Computed values

a mean-field microkinetic model on rev-vdW-DF2 (worse than guessing on published processes) predicts that thermal ALD, film: WSi<sub>2</sub>, starting surface: tetragonal WSi<sub>2</sub>(112), Si-terminated, pulse sequence: W(C<sub>6</sub>H<sub>6</sub>)<sub>2</sub>, SiCl<sub>4</sub>, H<sub>2</sub> (doses: 10 Pa for 2 s then 100 Pa for 10 s then 100 Pa for 10 s, with 5 s purges) (remark: this model missed its lab check; the model has no sink for the precursor's carbon, so any that stays limits growth; some by-products' volatility is assumed; no growth of WSi2, with solid SiC favoured; that may be false, as this functional puts deposition too far uphill; the lack of growth may be false, as a ligand can't leave in the model) has a net growth per cycle (GPC) of Si at 100 °C of 0.00 atoms/nm², a net growth per cycle (GPC) of W at 100 °C of 0.00 atoms/nm², a net growth per cycle (GPC) of Si at 200 °C of 0.00 atoms/nm² and a net growth per cycle (GPC) of W at 200 °C of 0.00 atoms/nm². a mean-field microkinetic model on r2SCAN+rVV10//rev-vdW-DF2 (worse than guessing on published processes) predicts that thermal ALD of TiSi<sub>2</sub> on Si-terminated C54 TiSi<sub>2</sub>(111) using Ti(CH<sub>3</sub>CH(CH<sub>3</sub>)O)4 followed by SiH<sub>4</sub> (doses: 10 Pa for 2 s then 100 Pa for 10 s, with 5 s purges) (remark: this model missed its lab check; the model has no sink for the precursor's carbon, so any that stays limits growth; saturation is unsure, as dense layers rebuild the surface; no growth of TiSi2, with solid SiC favoured; that may be false, as this functional puts deposition too far uphill; not yet steady) has a net growth per cycle (GPC) of Si at 100 °C of 0.0066 atoms/nm² and a net growth per cycle (GPC) of Ti at 100 °C of 0.00 atoms/nm². a mean-field microkinetic model on optB88-vdW//rev-vdW-DF2 (worse than guessing on published processes) gives thermal TiSi ALD on Si-terminated TiSi(210) (b < c < a) using a TiBr<sub>4</sub>/Si<sub>3</sub>H<sub>8</sub> pulse sequence (doses: 10 Pa for 2 s then 100 Pa for 10 s, with 5 s purges) (remark: this model missed its lab check; no growth of TiSi; that may be false, as this functional puts deposition too far uphill) a net growth per cycle (GPC) of Si at 400 °C of 0.0050 atoms/nm² and a net growth per cycle (GPC) of Ti at 400 °C of 0.00 atoms/nm². a mean-field microkinetic model on rev-vdW-DF2 (worse than guessing on published processes) gives Ta(CH<sub>3</sub>O)<sub>5</sub>/SiH<sub>3</sub>CH<sub>3</sub> thermal ALD of TaSi<sub>2</sub> (Ta(CH<sub>3</sub>O)<sub>5</sub> dosed first) on Si-terminated TaSi<sub>2</sub>(10-12) (doses: 10 Pa for 2 s then 100 Pa for 10 s, with 5 s purges) (remark: this model missed its lab check; growth from the precursor alone may be false; the model has no sink for the precursor's carbon, so any that stays limits growth; saturation is unsure, as dense layers rebuild the surface; no growth of TaSi2, with solid SiC favoured; that may be false, as this functional puts deposition too far uphill; not yet steady) a net growth per cycle (GPC) of Si at 400 °C of 0.0069 atoms/nm² and a net growth per cycle (GPC) of Ta at 400 °C of 0.00 atoms/nm².